Simulation summary

1. Pd2Si (palladium silicide) in P-62m, Pd excess of 0.2 at.%: PBEsol + transition-state theory with r2SCAN vibrations (remark: the same calculation in r2SCAN missed its lab check on diffusion in compounds; the crystal distorts easily, so it may depend on the cell; a lower path may exist) Ea of Pd net-transport diffusivity (not tracer) at 300 °C, ⊥ c 0.50 eV
2. PdSi (palladium monosilicide) in Pnma, Pd excess of 0.2 at.%: RPBE + transition-state theory with r2SCAN vibrations (remark: the same calculation in r2SCAN missed its lab check on diffusion in compounds; a lower path may exist) Ea of the net-transport (non-tracer) diffusivity of Pd along b at 300 °C 0.79 eV, log₁₀(Db / cm² s⁻¹) for net Pd transport at 100 °C (non-tracer) -17.5, log₁₀(Db / cm² s⁻¹) for net Pd transport at 300 °C (non-tracer) -13.8, log₁₀(Db / cm² s⁻¹) for net Pd transport at 400 °C (non-tracer) -12.8